Calculated properties

- Fe3Sn (space group P63/mmc), (0001) surface, 6.4 Å film: PBEsol magnetic moment 1.72 μB/atom
- HfTiSi2, (010) film, about 10 Å thick (on the ordered crystal's own axes), with Nb for the outermost Hf: RPBE magnetic moment 0.08 μB/atom